| formula | theory | E − E_start [eV] |
|---|---|---|
| Si: the Si(001) surface with 1 N, 3 P and 2 H added, and 3 Si removed, structure 0bf44b | PBEsol | 0.23 |